When MgZnS2 (space group I-42d) is calculated with r2SCAN (remark: without LO-TO splitting), the ω_max(Γ) is 356 1/cm.

When MgO2 (space group Pa-3) (+3% uniaxial strain along [001]) is calculated with HSE06 (remark: without LO-TO splitting), the ω_max(Γ) is 973 1/cm.